trigonal Sn₆SSe₃Te₂ in P3m1 was studied in r2SCAN (remark: doubtful: the gap is so narrow that the bands may be inverted), where its electron effective mass m* equals 0.14 m₀.
Within PBEsol, rhombohedral Lu₆TeO₁₂ in R-3 (on the lattice of Bi6TeO12) is found to have a reciprocal of the direction-averaged inverse hole effective mass of 3.910 m₀, a VRH shear modulus G of 45.41 GPa, a VRH Young's modulus of 110.1 GPa, a C11 of 100.6 GPa and a C12 of 24.99 GPa.
2H-niobium(IV) sulfide was studied in GFN1-xTB (tight binding) (remark: doubtful: it relaxed to a cell whose proportions differ from the given one's by over 8%), where its density of states N(E) averaged over approximately EF ± 0.2 eV equals 1.386 states/eV per atom.
Within PBEsol, Cd2InVAs4 in I-4 (+1.5% biaxial strain in the (001) plane, other dimensions held) is found to have a density of states N(E) averaged over approximately EF ± 0.2 eV of 0.201 states/eV per atom, an energy relative to the unstrained structure of 4.557 meV/atom and an avg. in-plane stress (+ = tension) of 1.821 GPa.
HfZrSnSe6 in R3 was studied in r2SCAN+D3(BJ), where its atomic volume equals 25.9 Å^3/atom.
hexagonal tungsten silicide (-1.6% uniaxial strain along [1-100]) was studied in r2SCAN, where its energy relative to the unstrained structure equals 4.676 meV/atom and its stress along the uniaxial loading direction (positive for tension) equals -7.116 GPa.
monoclinic C₆FI₂N₃O₆ in C2 was studied in rVV10, where its atomic volume equals 15.9 Å^3/atom.
Within HSE06, monoclinic In₃Al₂PSb₄ in C2 (+3% biaxial strain in the (001) plane) is found to have an electron effective mass m* of 0.06 m₀.
Within r2SCAN, Pt5CuP in P4/mmm is found to have a C33 of 321.3 GPa, a C44 of 66.64 GPa, a νH of 0.362, a polycrystalline longitudinal sound velocity of 4.408 km s⁻¹, a transverse sound velocity vt of the polycrystalline aggregate of 2.049 km s⁻¹ and an elastic Debye temperature θD of 279.3 K.
orthorhombic EuOs₂Fe₁₀ in Immm was studied in PBE+U, where its length of lattice vector a equals 4.688 Å, its unit-cell edge length b equals 8.464 Å and its unit-cell parameter c equals 8.790 Å.
Within sX-LDA, matlockite-type gadolinium oxide chloride is found to have a net magnetic moment μ of 2.33 Bohr magnetons per atom.
rhombohedral FeCu₂Al₄ in R3m was studied in r2SCAN, where its density of states N(E) averaged over approximately EF ± 0.4 eV equals 0.371 states/eV per atom.